otherwise H-covered Si(001)-2×1, with its top layer of Ge, reaction GeH2C4H9* → GeH3* + CH2C(CH3)2(g) (β-hydride elimination; the group's β H atom goes to the Ge atom that bore the alkyl) at the two atoms of one dimer (Ge-GeH2C4H9 and Ge-H), 2.36 nm² cell
functional: r²SCAN+rVV10
H-Ge distance at the transition state (a bond that the reaction forms): 1.65 Å
C-H distance at the transition state (a bond that the reaction breaks): 1.50 Å
Ge-C distance at the transition state (a bond that the reaction breaks, shorter of two): 2.18 Å
Ge-C distance at the transition state (a bond that the reaction breaks, longer of two): 2.37 Å
lower bound on the transition state's imaginary frequency: 856 cm-1